Simulation summary

crystal  system  method  remark  mean cation Bader charge QB in cation layer 1 from the surface, averaged over the upper and lower faces [e]  mean cation Bader charge QB in cation layer 2 from the surface, averaged over the upper and lower faces [e]
free-standing (111) slab of nonpolar orthorhombic (Pbcn) HfO₂ with 3 cation layers  clean slab, indexed to a 4.9 × 5.7 × 5.2 Å bulk cell  r2SCAN+rVV10  not checked against measurements; it may have no barrier to the lower form; only metastable  2.61  2.66